DFT results

| Crystal | Space group | Case | Theory | Remark | Result |
|---|---|---|---|---|---|
| U₄ReOsAl₆ | P3̄m1 | - | mBEEF | doubtful: the cell and its end members may not have kept one structure | E_mix (ref. U₂OsAl₃ and U₂ReAl₃, both P63/mmc) 0.793 meV atom⁻¹ |
| Ba3Se2Po | P-3m1 | neutral H interstitial, 24-atom cell | HSE06 | doubtful: the run may have ended in a false, metastable or unconverged electronic or spin state | theoretical largest energy gap near the Fermi level 0.646 eV; theoretical occupied-unoccupied gap 0.000 eV; net spin magnetisation per cell 0.500 μB |
| SrLaSi₃ | Cmcm | - | PET-MAD-S 1.6 (machine-learned potential) | without LO-TO splitting | maximum zone-center phonon frequency (no LO-TO splitting) 425 cm-1 |
| Pd₅SnTe₂ | - | neutral Te-on-Pd antisite defect (Te_Pd) (12-fold site) in a sheet, 32-atom supercell | r²SCAN | - | density of states N(E) averaged over approximately E_F ± 0.4 eV 0.541 states/eV per atom |
| La₄AuAg₂In | R3̄m | Cd substituting for In (Cd_In), 1 in every 4 substituted | r²SCAN | - | lattice parameter a 5.425 Å; c-axis lattice parameter 26.55 Å; average bond length at the dopant site (14 nearest neighbors) 3.524 Å; change in average atomic volume -0.158 % |
| TiMo3S6Te2 | P1 | neutral Te interstitial, 24-atom cell, from the pure elements | r²SCAN+D3(BJ) | doubtful: the cells may differ in a second way, such as a distortion that only some of them made, so their differences needn't come from the stated change | formation energy E_f 3.04 eV |
| SrPtH4 | Immm | neutral Cu interstitial, 36-atom cell | HSE06 | doubtful | net spin magnetisation per cell 0.000 μB; highest spin moment of any atom 0.000 μB |
| BaSrMgHgN | Pmmm | - | r²SCAN | - | atomic volume 26.3 Å³/atom |
| TaVIr₂Ge₂ | Pm | neutral Ir-on-Ta antisite defect (Ir_Ta) (site 2 of 4), 48-atom supercell | GGA-PBEsol | - | theoretical occupied-unoccupied gap 0.103 eV |
| TaW3 | Immm | (010) surface, 6.7 Å film | r²SCAN | - | E_surf 3.49 J/m^2 |
| IrSF | P3m1 | - | SevenNet-l3i5+D3(BJ) (machine-learned potential) | - | formation energy from the elements -0.64 eV/atom |
| Hf4Co7Ge6 | Im-3m | Cd substituting for Ge, 1 in 12 | r²SCAN | - | substitutional energy 1.84 eV |
| Ca₂InBi₅ | I4/mmm | neutral Ca-on-Bi antisite defect (Ca_Bi) (next to 6 Bi, 4 Ca and 2 In), 32-atom supercell | HSE06 | - | density of states N(E) averaged over approximately E_F ± 0.4 eV 0.444 states/eV per atom |
| Co₂NiAgAl₄ | Cmmm | neutral Al-on-Ni antisite defect (Al_Ni), 32-atom supercell | AM05 | - | density of states N(E) averaged over approximately E_F ± 0.4 eV 0.484 states/eV per atom |
| ZnBr2 | - | neutral Zn vacancy in a sheet, 36-atom cell | r²SCAN+D3(BJ)-ATM | - | electron affinity (EA) 5.60 eV |
| BaRhPtIn₂ | P4/nmm | neutral Rh monovacancy (V_Rh), 30-atom supercell | HSE06 | - | density of states N(E) averaged over approximately E_F ± 0.4 eV 0.432 states/eV per atom |
| Ta₃MoGa₂C₂ | P3m1 | (112̄0) face, 7.7 Å thin film | r²SCAN | - | density of states N(E) averaged over approximately E_F ± 0.2 eV 0.569 states/eV per atom |
| Ba₃Ta₂O₇ | I4/mmm | Y substituting for Ta (Y_Ta), 1 in every 4 substituted | HISS | - | density of states N(E) averaged over approximately E_F ± 0.4 eV 0.222 states/eV per atom |
| Hf₃Si | - | film with its surfaces parallel to the (111) planes, thickness ≈ 7 Å, Ni substituted for the outermost Hf | r²SCAN | - | density of states N(E) averaged over approximately E_F ± 0.2 eV 0.860 states/eV per atom |
| MgGa₂SiN₄ | I4̄2m | (100) face, 4.5 Å thin film | PET-OMAD-S (machine-learned potential) | - | E_surf 3.10 J/m^2 |
| TiTaPtAl₃ | Amm2 | - | HSE03 | - | density of states N(E) averaged over approximately E_F ± 0.4 eV 0.360 states/eV per atom |
| Zr₅CoPb₃ | P6₃/mcm | - | GGA-PBEsol | - | density of states N(E) averaged over approximately E_F ± 0.4 eV 0.882 states/eV per atom |
| Al₈PAs₅Sb₂ | Cm | - | TPSSh | - | theoretical largest energy gap near the Fermi level 1.465 eV; theoretical occupied-unoccupied gap 1.465 eV |
| Mn₂GeBr₆ | C2/m | Fe substituting for Mn (Fe_Mn), 1 in every 8 substituted | r²SCAN+rVV10 | - | lattice parameter a 16.79 Å; lattice parameter b 3.876 Å; c-axis lattice parameter 7.762 Å; average bond length at the dopant site (6 nearest neighbors) 2.640 Å; change in average atomic volume -0.410 % |
| V₄Ni₂Pd | Cmmm | - | GGA-PBEsol | - | atomic volume 12.5 Å³/atom |
| HfZrSn₂S₈ | C2/m | neutral S monovacancy (V_S) (next to 2 Sn and 1 Zr), 24-atom supercell | r²SCAN | - | mean outward displacement of first-shell atoms from the defect site 0.183 Å; largest displacement of a host atom 0.457 Å |
| ZrTa₂C₃ | C2/c | (010) face, 9.6 Å thin film | r²SCAN | - | E_surf 3.28 J/m^2 |
| Ca₂YAu₃ | Cmmm | - | r²SCAN | - | lattice parameter a 5.069 Å; lattice parameter b 15.39 Å; c-axis lattice parameter 3.581 Å; crystal density 9.031 g/cm^3; average distance from each atom to its closest neighbor 3.057 Å; shortest interatomic contact 3.008 Å |
| Ni₅Ge₃ | P6₃/mcm | Si substituting for Ge (Si_Ge), 1 in every 12 substituted | HSE06 | - | substitutional energy -0.65 eV |
| gamma-Nb₄N₃ | - | Co substituting for Nb (Co_Nb) (4-fold site), 5% Co doping | PBEsol+DMFT | - | largest persistent d-electron local moment in the paramagnet 1.120 μB; max. d-shell μ_inst 1.648 μB |
| CsBi₂F₇ | Cmmm | (100) face, 3.6 Å thin film | HISS | - | theoretical lowest direct band-gap energy E_dir 5.803 eV |
| NiAl | P3̄m1 | neutral Al-on-Ni antisite defect (Al_Ni) (next to 3 Al and 9 Ni), 54-atom supercell | GGA-PBEsol | - | density of states N(E) averaged over approximately E_F ± 0.4 eV 0.989 states/eV per atom; electron spin polarization in an energy window around E_F -17.21 %; highest spin moment of any atom 0.405 μB |